First-principles data

Ge dangling bond back-bonded to two Ge and one O near the HfO₂/Ge(001) interface (0.4 Å into the Ge from interface 2, the lower (001) face of Ge against HfO2, total charge 0, reaction: among the atoms of Ge-H + HF, a step that breaks Ge-H, O-Hf, Hf-O, O-H and Hf-F and forms Ge-F, Hf-O and H-H) was studied in hybrid DFT (HSE06) (remark: one path at one site in one model; an end point may not be fully relaxed; may include a change elsewhere in the stack; the path dips below its start; not checked against measurements), where its initial state (IS) energy with the noninteracting neutral passivated defect and HF gas molecule as the reference equals -0.91 eV.
Within r²SCAN+rVV10, Ge dangling bond back-bonded to two Ge and one O near the Al₂O₃/Ge(001) interface (0.3 Å into the Ge from interface 2, the lower (001) face of Ge against Al2O3, total charge 0, reaction: Ge-H + HF → Ge-F + H2) (remark: one path at one site in one model; the reactants have a lower arrangement; not checked against measurements) is found to have an initial state (IS) energy with the noninteracting neutral passivated defect and HF gas molecule as the reference of -0.07 eV.
Within RPBE, a N3≡Ga• dangling bond near the HfO₂/GaN(0001) interface (0.7 Å into the GaN from interface 1, the Ga face, (0001), of GaN against HfO2, total charge 0, reaction: Ga-H + HF → Ga-F + H2) (remark: one path at one site in one model; not checked against measurements) is found to have an initial state (IS) energy with the noninteracting neutral passivated defect and HF gas molecule as the reference of 0.62 eV, an E(TS) w.r.t. isolated passivated site (q = 0) + gas-phase HF of 1.25 eV, a final-state energy minus the summed energies of the separate neutral passivated site and gas-phase HF molecule of 0.18 eV and a reaction energy referenced to isolated reactants, with the products fully separated of -0.75 eV.
Within DFT (r2SCAN), a threefold-coordinated Si atom bonded to one Ge, one O and one Si near the interface of SiO₂ with Si₀.₅Ge₀.₅(001) pseudomorphically strained to Si (0.7 Å into the Si0.5Ge0.5 from interface 2, total charge 0, reaction: Si-H + HF → Si-F + H2) (remark: one path at one site in one model; not checked against measurements) is found to have an initial state (IS) energy with the noninteracting neutral passivated defect and HF gas molecule as the reference of -0.01 eV, an E(TS) w.r.t. isolated passivated site (q = 0) + gas-phase HF of 1.19 eV and a reaction energy referenced to isolated reactants, with the products fully separated of -1.12 eV.